{"compound": "monoclinic Fe-Co-Ga compound FeCo6Ga3", "space_group": "P21/m", "method": "GGA-PBEsol", "net spin moment [Bohr magnetons per atom]": 0.92}
{"compound": "monoclinic Ru-Co-Ni compound RuCo2Ni", "space_group": "Cm", "system": "[100]–[010] shear strain: +1.5%", "method": "rSCAN", "net spin moment [Bohr magnetons per atom]": 1.24}
{"compound": "wurtz-stannite FeCu2SiS4", "system": "up-up-down-down antiferromagnetic order", "method": "GGA-PBEsol", "net spin moment [Bohr magnetons per atom]": 0.00}
{"compound": "tetragonal V-Ag compound VAg3", "space_group": "I4/mmm", "method": "GGA-PBEsol", "remark": "not the ground state", "net spin moment [Bohr magnetons per atom]": 0.68}
{"compound": "orthorhombic Fe-Co-Pt compound Fe2CoPt3", "space_group": "Cmmm", "system": "P = 20 GPa", "method": "vdW-DF2", "net spin moment [Bohr magnetons per atom]": 1.36}
{"compound": "rhombohedral barium osmium bismuth oxide Ba2OsBiO6", "space_group": "R-3", "method": "HSE12s", "net spin moment [Bohr magnetons per atom]": 0.30}
{"compound": "Rh2CoNiAl4", "space_group": "P4mm", "method": "r²SCAN", "net spin moment [Bohr magnetons per atom]": 0.11}
{"compound": "monoclinic Fe-Ir-Au compound Fe2Ir4Au3", "space_group": "C2/m", "method": "HISS", "net spin moment [Bohr magnetons per atom]": 1.22}
{"compound": "Mn4NiC2As", "space_group": "P-6m2", "method": "GGA-PBEsol", "net spin moment [Bohr magnetons per atom]": 1.04}
{"compound": "orthorhombic Mn-Fe-Pd-Ni compound MnFe2Pd2Ni7", "space_group": "Pmm2", "method": "GGA-PBEsol", "net spin moment [Bohr magnetons per atom]": 1.18}
{"compound": "monoclinic lithium iridium oxide Li5IrO4", "space_group": "C2/m", "method": "WC", "net spin moment [Bohr magnetons per atom]": 0.20}
{"compound": "tetragonal MoO2", "method": "r²SCAN", "remark": "doubtful: the cells may differ in a second way, such as a distortion that only some of them made, so their differences needn't come from the stated change", "net spin moment [Bohr magnetons per atom]": 0.67}
{"compound": "tetragonal Mn-Ni-Ga compound Mn4NiGa5", "space_group": "P4/mmm", "method": "v2-sregTM", "net spin moment [Bohr magnetons per atom]": 1.02}
{"compound": "monoclinic CuGeF4", "space_group": "C2/c", "system": "using the MnGeF4 cell parameters", "method": "r²SCAN", "net spin moment [Bohr magnetons per atom]": 0.17}
{"compound": "trigonal iron aluminum oxide Fe9Al3O2", "space_group": "P-3m1", "method": "HSE", "net spin moment [Bohr magnetons per atom]": 1.58}
{"compound": "tetragonal Pu-Rh-In compound Pu2Rh2In", "space_group": "P4/mbm", "system": "+1.6% uniaxial strain parallel to [100]", "method": "r²SCAN", "net spin moment [Bohr magnetons per atom]": 1.96}
{"compound": "tetragonal Ta-Mo-Co-Al compound TaMoCo4Al2", "space_group": "P4/mmm", "system": "(001) in-plane biaxial strain of -0.75%", "method": "r²SCAN", "net spin moment [Bohr magnetons per atom]": 0.62}
{"compound": "rhombohedral hafnium niobium molybdenum sulfide HfNbMoS6", "space_group": "R3", "method": "OFR2", "remark": "not the ground state", "net spin moment [Bohr magnetons per atom]": 0.22}
{"compound": "tetragonal Co-Pt-Pd compound CoPt2Pd2", "space_group": "I4/mmm", "system": "P = 5 GPa", "method": "LDA", "net spin moment [Bohr magnetons per atom]": 0.58}
{"compound": "tetragonal Co-Cu-Al compound CoCu2Al2", "space_group": "I4/mmm", "method": "v2-sregTM", "net spin moment [Bohr magnetons per atom]": 0.33}
{"compound": "tetragonal Ni-Al compound Ni8Al", "space_group": "I4/mmm", "method": "r²SCAN", "net spin moment [Bohr magnetons per atom]": 0.44}
{"compound": "tetragonal Fe-Cu-Ga compound FeCuGa2", "space_group": "P4/mmm", "system": "+2.4% axial strain along [001] at fixed cross-section", "method": "GGA-PBEsol", "net spin moment [Bohr magnetons per atom]": 0.41}
{"compound": "tetragonal uranium cobalt germanide UCo2Ge2", "space_group": "I4/mmm", "system": "(001) in-plane biaxial strain of +0.8%", "method": "LDA", "remark": "doubtful: the cell isn't fully relaxed", "net spin moment [Bohr magnetons per atom]": 0.47}
{"compound": "FeCo7", "space_group": "Fmmm", "method": "GGA-PBEsol", "net spin moment [Bohr magnetons per atom]": 1.71}